First-principles data

Calculations on C11H17CdCl2N3 (P-1) with r²SCAN + spin-orbit coupling yield a spin splitting of the valence band of 0.00 meV, a valence-band linear Rashba/Dresselhaus spin-splitting coefficient of 0.00 eV Å, a spin splitting of the conduction band of 0.00 meV and a conduction-band spin-splitting coefficient α of 0.00 eV Å.

Calculations on Na2SnSiO4(CO3) (P21/m) with r²SCAN + spin-orbit coupling yield a spin splitting of the valence band of 0.00 meV, a valence-band linear Rashba/Dresselhaus spin-splitting coefficient of 0.00 eV Å, a spin splitting of the conduction band of 0.00 meV and a conduction-band spin-splitting coefficient α of 0.00 eV Å.

With r²SCAN + spin-orbit coupling, we obtain for InAlTeO6 (P-31c) a spin splitting of the valence band of 0.00 meV, a valence-band linear Rashba/Dresselhaus spin-splitting coefficient of 0.00 eV Å, a spin splitting of the conduction band of 0.00 meV and a conduction-band spin-splitting coefficient α of 0.00 eV Å.

With r²SCAN + spin-orbit coupling, we obtain for Rb2NbSBr5 (I4mm) a spin splitting of the valence band of 0.00 meV and a spin splitting of the conduction band of 0.00 meV.

Calculations on Rb2AcReN4 (Pmn21) with r²SCAN + spin-orbit coupling yield a spin splitting of the valence band of 11 meV, a valence-band linear Rashba/Dresselhaus spin-splitting coefficient of 0.16 eV Å, a spin splitting of the conduction band of 0.00 meV and a conduction-band spin-splitting coefficient α of 0.05 eV Å.

With r²SCAN + spin-orbit coupling, we obtain for C6H6N4O8 (P-1) a spin splitting of the valence band of 0.00 meV, a valence-band linear Rashba/Dresselhaus spin-splitting coefficient of 0.00 eV Å, a spin splitting of the conduction band of 0.00 meV and a conduction-band spin-splitting coefficient α of 0.00 eV Å.

With r²SCAN + spin-orbit coupling, we obtain for Na5VO4F2 (Amm2) a spin splitting of the valence band of 0.00 meV and a spin splitting of the conduction band of 0.00 meV.

With r²SCAN + spin-orbit coupling, we obtain for C6H8AgIN2 (P-1) a spin splitting of the valence band of 0.00 meV, a valence-band linear Rashba/Dresselhaus spin-splitting coefficient of 0.00 eV Å, a spin splitting of the conduction band of 0.00 meV and a conduction-band spin-splitting coefficient α of 0.00 eV Å.

Calculations on C10H7O5W (P-1) with r²SCAN + spin-orbit coupling yield a spin splitting of the valence band of 0.00 meV, a valence-band linear Rashba/Dresselhaus spin-splitting coefficient of 0.00 eV Å, a spin splitting of the conduction band of 0.00 meV and a conduction-band spin-splitting coefficient α of 0.00 eV Å.

Calculations on S2O5F2 (P-421c) with r²SCAN + spin-orbit coupling yield a spin splitting of the valence band of 0.00 meV and a spin splitting of the conduction band of 0.00 meV.

Calculations on C17H15BF2N2O2 (P-1) with r²SCAN + spin-orbit coupling yield a spin splitting of the valence band of 0.00 meV, a valence-band linear Rashba/Dresselhaus spin-splitting coefficient of 0.00 eV Å, a spin splitting of the conduction band of 0.00 meV and a conduction-band spin-splitting coefficient α of 0.00 eV Å.

With r²SCAN + spin-orbit coupling, we obtain for YScO2S (P21/m) a spin splitting of the valence band of 0.00 meV, a valence-band linear Rashba/Dresselhaus spin-splitting coefficient of 0.00 eV Å, a spin splitting of the conduction band of 0.00 meV and a conduction-band spin-splitting coefficient α of 0.00 eV Å.

With r²SCAN + spin-orbit coupling, we obtain for ScBr4 (C2/m) a spin splitting of the valence band of 0.00 meV, a valence-band linear Rashba/Dresselhaus spin-splitting coefficient of 0.00 eV Å, a spin splitting of the conduction band of 0.00 meV and a conduction-band spin-splitting coefficient α of 0.00 eV Å.

Calculations on C17H17N3OS (P-1) with r²SCAN + spin-orbit coupling yield a spin splitting of the valence band of 0.00 meV, a valence-band linear Rashba/Dresselhaus spin-splitting coefficient of 0.00 eV Å, a spin splitting of the conduction band of 0.00 meV and a conduction-band spin-splitting coefficient α of 0.00 eV Å.

With r²SCAN + spin-orbit coupling, we obtain for Bi2TiO5 (C2/c) a spin splitting of the valence band of 0.00 meV, a valence-band linear Rashba/Dresselhaus spin-splitting coefficient of 0.00 eV Å, a spin splitting of the conduction band of 0.00 meV and a conduction-band spin-splitting coefficient α of 0.00 eV Å.

Calculations on FrBiO3 (R-3) with r²SCAN + spin-orbit coupling yield a spin splitting of the valence band of 0.00 meV, a valence-band linear Rashba/Dresselhaus spin-splitting coefficient of 0.00 eV Å, a spin splitting of the conduction band of 0.00 meV and a conduction-band spin-splitting coefficient α of 0.00 eV Å.